Simulation summary

At the PBEsol level, the fcc Al(111) / Si-terminated fluorite CoSi2(111) junction (from bottom to top, interface supercell of 7:4 surface cells, strain no more than 0.3%, close-packed rows 19° off those of the crystal before) (remark: the same calculation in r2SCAN missed its lab check; an idealized interface) shows a work of adhesion between lower Al and upper CoSi2 of 1.99 J m⁻².

According to PBEsol, the CsCl-type NiAl(110) / C11b WSi2(110) junction (listed from the bottom up, matched at 8:5 surface cells, strained by up to 1.6%, each crystal's close-packed rows turned from the last one's by 24°) (remark: the same calculation in r2SCAN missed its lab check; an idealized interface) has an interfacial work of adhesion between the NiAl underlayer and the WSi2 overlayer of 3.32 J m⁻².

According to r2SCAN, hcp Ru(0001) / N-terminated rocksalt TiN(111) (15 atomic planes) / hcp Ru(0001) (layers named in order from the bottom, domain matching 9:7:9 in surface cells, strain within 1.6%, close-packed rows offset in azimuth by 19° then 19° relative to the preceding layer) (remark: this method missed its lab check; an idealized interface) has an adhesion strength as work of adhesion, TiN to overlying Ru of 2.58 J m⁻².

According to RPBE, the C40 TaSi2(0001) / 4 atomic planes of hcp Ru(0001) / C40 TaSi2(0001) junction (bottom layer first, 1, 3 and 1 surface cells matched in that order, strain at most 1.3%, close-packed rows parallel) (remark: the same calculation in r2SCAN missed its lab check; an idealized interface; a lower structure may exist) has an adhesion energy Wad between the Ru film and the top TaSi2 of 4.45 J m⁻².

According to RPBE, the bcc Mo(110) / Hf-terminated CuAl2-type Hf2Si(110) junction (bottom → top, 10:3 surface cells, ε_max = 1%, close-packed rows ∥) (remark: the same calculation in r2SCAN missed its lab check; an idealized interface; a lower structure may exist) has a work of adhesion between lower Mo and upper Hf2Si of 3.77 J m⁻².

At the RPBE level, the hcp Ru(0001) / W-terminated W5Si3-type W5Si3(110) junction (from bottom to top, interface supercell of 16:3 surface cells, strain no more than 0.9%, close-packed rows 9° off those of the crystal before) (remark: the same calculation in r2SCAN missed its lab check; an idealized interface; a lower structure may exist) shows a work of adhesion between lower Ru and upper W5Si3 of 4.66 J m⁻².

According to r2SCAN+rVV10, the coincidence interface of Al3Sc(111) with two sheets of graphene (surface cell ratio 3:16, relative rotation 30°, residual graphene strain 1.8% / 1.8%) (remark: the same calculation in r2SCAN missed its lab check; an idealized interface) has an interfacial adhesion energy of 0.34 J m⁻².

At the RPBE level, the coincidence interface of RuAl(110) with Ti-terminated TiN(111) (13:21 coincidence cell, rotation angle 11.3°, TiN strained by 1.7% and -1.2%) (remark: the same calculation in r2SCAN missed its lab check; an idealized interface) shows an interfacial adhesion energy of 4.02 J m⁻².

At the r2SCAN level, the L12 Al3Sc(111) / 11 atomic planes of Ta-terminated rock-salt TaN(111) / L12 Al3Sc(111) junction (layers given from bottom to top, coincidence supercell of 4:13:4 surface cells, strain ≤ 2.1%, close-packed directions rotated by 14° then 14° from one crystal to the next, leads in twin orientation) (remark: this method missed its lab check; an idealized interface) shows a Wad (TaN/upper Al3Sc) of 3.61 J m⁻².

According to PBEsol, the fcc Cu(111) / D023 Al3Zr(114) junction (from bottom to top, interface supercell of 22:2 surface cells, strain no more than 2.1%, close-packed rows 7° off those of the crystal before) (remark: the same calculation in r2SCAN missed its lab check; an idealized interface) has a work of adhesion between lower Cu and upper Al3Zr of 2.88 J m⁻².

At the PBEsol level, the Mo-terminated A15 Mo3Si(001) / 7 atomic planes of N-terminated rock-salt TiN(111) / Mo-terminated A15 Mo3Si(001) junction (listed from the bottom up, matched at 3:10:3 surface cells, strained by up to 3.9%, close-packed rows parallel) (remark: the same calculation in r2SCAN missed its lab check; an idealized interface; a lower structure may exist) shows a Wad (TiN/upper Mo3Si) of 4.43 J m⁻².

At the PBEsol level, the MnP-type NiSi(010) / CsCl-type RhAl(110) junction (from bottom to top, interface supercell of 4:9 surface cells, strain no more than 2.1%, close-packed rows 9° off those of the crystal before) (remark: the same calculation in r2SCAN missed its lab check; an idealized interface) shows an interfacial work of adhesion between the NiSi underlayer and the RhAl overlayer of 3.25 J m⁻².

According to PBEsol, the hcp Ru(0001)/CsCl-type RuAl(110) interface (bottom → top, 10:5 surface cells, ε_max = 2.5%, close-packed rows ∥) (remark: the same calculation in r2SCAN missed its lab check; an idealized interface) has a work of adhesion between lower Ru and upper RuAl of 4.91 J m⁻².

At the RPBE level, the Rh/HfN/Rh sandwich with fcc (111) metal and a 4-plane B1 HfN(001) interlayer (layers given from bottom to top, coincidence supercell of 5:3:5 surface cells, strain ≤ 1.9%, close-packed directions rotated by 14° then 14° from one crystal to the next, leads in twin orientation) (remark: the same calculation in r2SCAN missed its lab check; an idealized interface) shows an adhesion strength as work of adhesion, HfN to overlying Rh of 2.42 J m⁻².

According to r2SCAN, the bcc W(110) / 7 atomic planes of Ta-terminated rock-salt TaN(111) / fcc Cu(111) junction (layers named in order from the bottom, domain matching 10:9:12 in surface cells, strain within 4.1%, close-packed rows offset in azimuth by 0° then 29° relative to the preceding layer) (remark: this method missed its lab check; an idealized interface; a lower structure may exist) has a work of adhesion (W_adh) of the TaN interlayer to the lower W of 6.48 J m⁻² and an adhesion strength as work of adhesion, TaN to overlying Cu of 3.96 J m⁻².

At the PBEsol level, the hcp Ru(0001) / 3 atomic planes of Ta-terminated WC-type TaN(0001) / hcp Ru(0001) junction (layers named in order from the bottom, domain matching 16:13:16 in surface cells, strain within 1.4%, close-packed rows offset in azimuth by 14° then 14° relative to the preceding layer) (remark: the same calculation in r2SCAN missed its lab check; an idealized interface; a layer is distorted or partly rebuilt; a lower structure may exist) shows an adhesion strength as work of adhesion, TaN to overlying Ru of 5.97 J m⁻².

At the PBEsol level, the coincidence interface of Cu(111) with bcc Ta(110) (coincidence lattice with 14:10 surface cells, θ = 10.2°, ε(Ta) = 3.1%, -2.7%) (remark: the same calculation in r2SCAN missed its lab check; an idealized interface) shows an interfacial adhesion energy of 3.62 J m⁻².

According to RPBE, the junction with 4 atomic layers of NaCl-type TiN(001) sandwiched between bcc Mo(110) electrodes (layers named in order from the bottom, domain matching 7:5:7 in surface cells, strain within 2.6%, close-packed rows offset in azimuth by 9° then 9° relative to the preceding layer) (remark: the same calculation in r2SCAN missed its lab check; an idealized interface) has an adhesion strength as work of adhesion, TiN to overlying Mo of 2.12 J m⁻².

According to RPBE, the Ir/TiC/Ir sandwich with fcc (111) metal and a 4-plane B1 TiC(001) interlayer (layers given from bottom to top, coincidence supercell of 16:11:16 surface cells, strain ≤ 1.3%, close-packed directions rotated by 4° then 4° from one crystal to the next, leads in twin orientation) (remark: the same calculation in r2SCAN missed its lab check; an idealized interface; a lower structure may exist) has an adhesion strength as work of adhesion, TiC to overlying Ir of 2.38 J m⁻².

At the r2SCAN level, the coincidence interface of Mo(110) with Al-terminated α-Al2O3(0001) (11:4 coincidence cell, rotation angle 7.1°, Al2O3 strained by 2.4% and -3.9%) (remark: this method missed its lab check; an idealized interface; the partner is strained, as a thick film wouldn't be) shows an interfacial adhesion energy of 1.47 J m⁻² and a W_sep (each side retains its interfacial atoms) of 2.12 J m⁻².

At the PBEsol level, the Si-terminated fluorite CoSi2(111) / 3 atomic planes of Ta-terminated rock-salt TaN(111) / Si-terminated fluorite CoSi2(111) junction (bottom-to-top order, 9:13:9 commensurate interface supercell (surface cells per layer), max. strain 0.4%, layer-to-layer twist of close-packed rows 14°, then 14°, top and bottom electrodes aligned) (remark: the same calculation in r2SCAN missed its lab check; an idealized interface) shows a Wad (TaN/upper CoSi2) of 4.12 J m⁻².

At the PBEsol level, the hcp Ru(0001) / Al2Mo-terminated R-3c Al5Mo(0001) junction (bottom → top, 3:1 surface cells, ε_max = 2.3%, close-packed rows ∥) (remark: the same calculation in r2SCAN missed its lab check; an idealized interface) shows a work of adhesion between lower Ru and upper Al5Mo of 4.98 J m⁻².

At the PBEsol level, the hcp Ti(0001)/CsCl-type RuAl(110) interface (from bottom to top, interface supercell of 10:6 surface cells, strain no more than 0.8%, close-packed rows 19° off those of the crystal before) (remark: the same calculation in r2SCAN missed its lab check; an idealized interface) shows a work of adhesion between lower Ti and upper RuAl of 4.79 J m⁻².

At the RPBE level, the fcc Rh(111) / 15 atomic planes of N-terminated rock-salt TiN(111) / fcc Rh(111) junction (listed from the bottom up, matched at 9:7:9 surface cells, strained by up to 1.2%, each crystal's close-packed rows turned from the last one's by 19° then 19°, the two leads twinned) (remark: the same calculation in r2SCAN missed its lab check; an idealized interface) shows an adhesion strength as work of adhesion, TiN to overlying Rh of 1.25 J m⁻².

At the r2SCAN level, the Pd3Si-terminated Fe2P-type Pd2Si(0001) / 4 atomic planes of hcp Ru(0001) / Pd3Si-terminated Fe2P-type Pd2Si(0001) junction (bottom-to-top order, 3:19:3 commensurate interface supercell (surface cells per layer), max. strain 3.3%, layer-to-layer twist of close-packed rows 3°, then 3°, top and bottom electrodes aligned) (remark: this method missed its lab check; an idealized interface; a lower structure may exist) shows an adhesion energy Wad between the Ru film and the top Pd2Si of 3.04 J m⁻².

At the r2SCAN level, the C11b MoSi2(110) / 1 atomic plane of rock-salt TiN(001) / C11b MoSi2(110) junction (listed from the bottom up, matched at 6:12:6 surface cells, strained by up to 2.5%, each crystal's close-packed rows turned from the last one's by 3° then 3°) (remark: this method missed its lab check; an idealized interface; a layer is distorted or partly rebuilt) shows a Wad (TiN/upper MoSi2) of 1.82 J m⁻².

According to RPBE, the coincidence interface of B20 CoSi(001) with Ta-terminated WC-type TaN(0001) (matched at 8:21 surface cells, rotated by 0°, TaN strained by -0.5% and -1.5%) (remark: the same calculation in r2SCAN missed its lab check; an idealized interface; the interface was relaxed in a higher electronic state; its electronic or magnetic state is unsure) has an interfacial adhesion energy of 3.67 J m⁻².

According to r2SCAN+rVV10, the coincidence interface of C54 TiSi2(001) with Ta-terminated WC-type TaN(0001) (7:19 surface cell match, 4.2° rotation, TaN strained by -1.2% and -1.8%, a < b < c setting) (remark: the same calculation in r2SCAN missed its lab check; an idealized interface) has an interfacial adhesion energy of 4.76 J m⁻².

According to RPBE, the FCC Ir (111)/BCC Mo (110) (7 atomic layers)/FCC Ir (111) stack (bottom-to-top order, 15:14:15 commensurate interface supercell (surface cells per layer), max. strain 1.4%, layer-to-layer twist of close-packed rows 11°, then 11°, top and bottom electrodes aligned) (remark: the same calculation in r2SCAN missed its lab check; an idealized interface) has an interfacial adhesion energy between the Mo and the upper Ir of 4.42 J m⁻².

According to r2SCAN+rVV10, the coincidence interface of Al3Sc(111) with N-terminated wurtzite AlN(000-1) (matched at 4:13 surface cells, rotated by 13.9°, AlN strained by 3.2% and 3.2%) (remark: the same calculation in r2SCAN missed its lab check; an idealized interface; a lower structure may exist; depends a little on the partner's thickness) has an interfacial adhesion energy of 3.48 J m⁻².

According to PBEsol, the rock-salt TaC(001) / bcc W(110) junction (from bottom to top, interface supercell of 5:7 surface cells, strain no more than 0.3%, close-packed rows 9° off those of the crystal before) (remark: the same calculation in r2SCAN missed its lab check; an idealized interface) has a work of adhesion of W on TaC of 3.73 J m⁻².

At the rev-vdW-DF2 level, the C54 TiSi2(001) / one sheet of graphene / bcc Mo(110) junction (listed from the bottom up, matched at 7:28:21 surface cells, strained by up to 2.9%, each crystal's close-packed rows turned from the last one's by 7° then 4°, with a the shortest axis and c the longest, taking the sheet's zigzag rows) (remark: the same calculation in r2SCAN missed its lab check; an idealized interface) shows a work of adhesion (between the lower TiSi2 and the graphene) of 0.63 J/m² and a work of adhesion (between the graphene and the upper Mo) of 1.07 J/m².